When a disordered solid solution of ZnGeAsP (I4̄2d) is calculated with r2SCAN meta-GGA, the mean atomic volume is 21.2 Å³/atom. When a Cl atom occupying an O lattice site in indium sesquioxide (Pbcn) (site 8d at 0.15 0.39 0.4) is calculated with HSE06 hybrid DFT, the (+/0) level relative to the valence band maximum is 2.46 eV and the (+/0) level's depth below the conduction band minimum is 0.01 eV. When a Li atom occupying a Zn lattice site in chalcopyrite zinc tin antimonide (in the growth that favours it most) is calculated with r²SCAN+rVV10 with HSE06 band edges, the formation energy for E_F in the middle of the band gap is 0.43 eV. We ran r²SCAN+rVV10 on Na₂YbCdSb₂ (011) (Pmc2₁) (top layer Na, then Sb) and found that its electron work function is 2.25 eV. When a F atom occupying an O lattice site in BaAl₂Ge₂O₈ (C2/c) (site 8f at 0.05 0.12 0.99) is calculated with HSE06 hybrid DFT, the (+/-) level relative to the valence band maximum is 4.11 eV and the (+/-) level's depth below the conduction band minimum is 1.82 eV. We ran HSE06 hybrid DFT on a disordered solid solution of AgIn(Te₁₋ₓSₓ)₂ (x = 0.25) (I4̄2d) and found that its calculated band-gap energy (incl. SOC) is 0.84 eV, its calculated band gap bowing parameter is 0.73 eV and its E_g bowing b including spin-orbit effects is 0.67 eV. We ran r²SCAN with HSE06 band edges on an O interstitial in Ca₂(Se₂O₅)(SeO₃) (P1̄) (in the growth that favours it most) (remark: further charges may be stable) and found that its E_form at the VBM (q = +2) is 1.22 eV, its E_form at the VBM (q = 0) is 1.12 eV, its E_form at the VBM (q = -1) is 3.77 eV and its E_form at the VBM (q = -2) is 6.53 eV. We ran r2SCAN meta-GGA on the Ti–vacancy pair moving on the Ga sublattice in gallium(III) arsenide (charge state -2) and found that its E_m (3D) is 1.85 eV and its maximum E_saddle among steps that move the dopant is 0.77 eV. We ran r2SCAN meta-GGA on rhombohedral boron carbide (101̄1) (top layer half a layer of B, then C) and found that its electron work function is 5.76 eV. We ran r2SCAN meta-GGA on Sc₅SeS₅ (201̄) (C2/m) (top layer Sc₂S₃, then Sc₃SeS₂ and, on the other side, top layer Sc₃SeS₂, then Sc₂S₃) and found that its mean surface excess energy per unit area is 0.61 J/m^2 and its isotropic part of the mean tensile surface stress is 1.6 N/m. When a (110) slab of natalyite (NaVSi₂O₆) (top layer O, then VO, from the bulk band edges) is calculated with r²SCAN+U, the ionisation energy is 5.71 eV. We ran r²SCAN+rVV10 with HSE06 band edges on a Eu atom occupying a Cd lattice site in Cd₂TeSe (P4̄m2) (in the growth that favours it most) and found that its E_form at the VBM (q = +1) is 1.07 eV and its E_form at the VBM (q = 0) is 1.28 eV. We ran r2SCAN meta-GGA on a neutral O vacancy in Mg3Nb6O11 (P-3m1) (site 2d at 1/3 2/3 0.81, O-rich) and found that its defect formation energy (no ionic relaxation) is 5.55 eV and its change in total magnetization is 0.0 μB. We ran HSE06 hybrid DFT on a Se vacancy in zincblende magnesium selenide (F4̄3m) (remark: further charges may be stable) and found that its (2+/0) level relative to the valence band maximum is 2.04 eV and its (2+/0) level's depth below the conduction band minimum is 1.63 eV. We ran r²SCAN+U on the (010) surface of NiV2Te2O10 (P-1) (ending in Te over O) and found that its energy of occupied surface states above the valence band maximum is 0.25 eV and its scalar surface stress ½ Tr f (positive if tensile) is 0.5 N/m. We ran HSE06 hybrid DFT on a Sc interstitial in Sc₆WO₁₂ (R3̄) (remark: further charges may be stable) and found that its (3+/2+) level relative to the valence band maximum is 3.60 eV, its (3+/2+) level's depth below the conduction band minimum is 1.06 eV, its (2+/+) level relative to the valence band maximum is 3.88 eV and its (2+/+) level's depth below the conduction band minimum is 0.78 eV. We ran HSE06 hybrid DFT on the (110) surface of Y3WO7 (C2221) (ending in half a plane of O over 3 O, from the bulk band edges) and found that its ionisation energy is 4.66 eV. When Zn₂SnGeN₄ (120) (Pmn2₁) (top layer ZnN, then Sn, N and ZnN) is calculated with r2SCAN meta-GGA, the out-of-plane displacement of outer nitrogen atoms (positive away from the slab centre) is 0.02 angstrom and the out-of-plane displacement of outer zinc atoms (positive away from the slab centre) is -0.24 angstrom. When an O interstitial in calcium metagermanate (P1̄) is calculated with r²SCAN with HSE06 band edges, the PL FWHM (300 K, electron capture, initial charge -1) is 0.86 eV. When S on O's site in xenotime YPO4 (I41/amd) is calculated with r²SCAN with HSE06 band edges (remark: further charges may be stable), the PL FWHM (300 K, electron capture, initial charge +2) is 1.12 eV. When SrRu₂Zn₂B (001) (P4/mmm) (top layer half a layer of Sr, then Zn) is calculated with r2SCAN meta-GGA, the γ_surf is 1.12 J/m^2. We ran r2SCAN meta-GGA on La on Zr's site next to N on O's site in monoclinic ZrO2 (P21/c) and found that its binding energy of the complex for (La(Zr)-N(O))³⁺ from La(Zr)⁻ + N(O)⁴⁺ (isolated defects minus complex) is 1.21 eV, its binding energy of the complex for (La(Zr)-N(O))⁺ from La(Zr)⁻ + N(O)²⁺ (isolated defects minus complex) is 0.90 eV, its binding energy of the complex for (La(Zr)-N(O))⁰ from La(Zr)⁻ + N(O)⁺ (isolated defects minus complex) is 0.73 eV and its binding energy of the complex for (La(Zr)-N(O))²⁻ from La(Zr)⁻ + N(O)⁻ (isolated defects minus complex) is -0.37 eV. When interstitial H in Ga2SbSe4 (P4/nnc) (in the growth that favours it most) is calculated with r²SCAN+rVV10 with HSE06 band edges, the E_form at the VBM (q = +1) is 0.43 eV, the E_form at the VBM (q = 0) is 1.51 eV and the E_form at the VBM (q = -1) is 3.22 eV. When AgCoF₆ (010) (P1̄) (top layer F, then F and F) is calculated with r²SCAN+U+rVV10, the magnetization integrated within the sphere around each topmost Co atom is 2.93 μB.